Crystal	Symmetry	Theory	Heat of formation [eV atom⁻¹]
TcOsB4	P-6m2	DFT (r2SCAN)	-0.39
Ba2BiSbO6	Fm-3m	DFT (r2SCAN)	-2.23
Ba3HfO5	C2	DFT (r2SCAN)	-3.27
Ga3VO6	Pna21	r2SCAN+U	-2.25